First-principles data

K4Na4O2I3Cl (Amm2) | r2SCAN | mean Cl NN distance 3.008 Å